Within hybrid DFT (HSE06), Pd₂ZnAl in P4/mmm is found to have a density of states within about 0.2 eV of the Fermi energy of 0.292 states/eV per atom, an average Fermi velocity of 9.312 10⁵ m/s, a Voigt–Reuss–Hill shear modulus of 38.04 GPa, a Hill-averaged Young's modulus of 105.3 GPa, an elastic constant C11 of 171.5 GPa and an elastic constant C12 of 143.7 GPa.

Within DFT (r2SCAN), MnFe₂Ge in Fm3̄m is found to have a density of states within about 0.2 eV of the Fermi energy of 1.191 states/eV per atom, an average Fermi velocity of 2.397 10⁵ m/s, a DOS spin polarization near E_F of -41.97 % and a largest local magnetic moment (spin contribution) of 2.603 μ_B.

Within hybrid DFT (HSE06), ScAu₂Ga in Fm3̄m is found to have a density of states within about 0.2 eV of the Fermi energy of 0.341 states/eV per atom and an average Fermi velocity of 9.175 10⁵ m/s.

Within WC, Heusler FeCo₂Ga is found to have a density of states within about 0.2 eV of the Fermi energy of 0.280 states/eV per atom, an average Fermi velocity of 6.031 10⁵ m/s, a DOS spin polarization near E_F of 57.36 % and a largest local magnetic moment (spin contribution) of 2.757 μ_B.

V₂Rh₃ in Immm (under an applied pressure of 12 GPa) was studied in r2SCAN+SOC, where its density of states within about 0.2 eV of the Fermi energy equals 0.933 states/eV per atom.

Within DFT (r2SCAN), PbSiGe2 in C2/m (+1% uniaxial strain along [010]) is found to have a density of states within about 0.2 eV of the Fermi energy of 0.052 states/eV per atom, an E_strain of 0.750 meV atom⁻¹ and a tension-positive uniaxial stress of 0.886 GPa.

Within DFT (PBEsol), IrSn2 in I4/mcm is found to have a density of states within about 0.2 eV of the Fermi energy of 0.367 states/eV per atom, a polarization-averaged intraband plasma energy of 5.200 eV, an unscreened plasma energy in the basal plane of 5.646 eV, an intraband plasma energy for polarisation parallel to the c axis of 4.168 eV, a direction-averaged ρλ of 14.67 10⁻¹⁶ Ω m² and a ρλ perpendicular to the c-axis of 12.85 10⁻¹⁶ Ω m².

ZrNiSi in Imma was studied in hybrid DFT (HSE06), where its density of states within about 0.2 eV of the Fermi energy equals 0.511 states/eV per atom, its Voigt–Reuss–Hill shear modulus equals 107.5 GPa, its Hill-averaged Young's modulus equals 268.5 GPa, its Poisson's ratio (Voigt–Reuss–Hill average) equals 0.249, its longitudinal wave velocity of the polycrystalline aggregate equals 6.820 km s⁻¹ and its shear sound speed (polycrystalline) equals 3.941 km s⁻¹.

WNbS₂Se₂ in P6̄m2 was studied in BEEF-vdW, where its density of states within about 0.2 eV of the Fermi energy equals 0.468 states/eV per atom.

Within DFT (LDA), WGa in Cmcm is found to have a density of states within about 0.2 eV of the Fermi energy of 0.660 states/eV per atom and an average Fermi velocity of 4.345 10⁵ m/s.

Within hybrid DFT (HSE06), Ag₂Cu₃ in C2/m (fixed Pd₂Cu₃ cell) is found to have a density of states within about 0.2 eV of the Fermi energy of 0.215 states/eV per atom.

Mg₂La in Fd3̄m (fixed Mg₂Y cell) was studied in DFT (r2SCAN) (remark: doubtful), where its density of states within about 0.2 eV of the Fermi energy equals 0.722 states/eV per atom.